Computed values

According to PET-OMat-S (machine-learned potential), a 2D sheet of TiSTe (+3% uniaxial strain along a shortest lattice vector) has a ΔE vs. the undeformed cell of 4.388 meV per atom and a uniaxial stress (tension positive) of 1.267 N/m.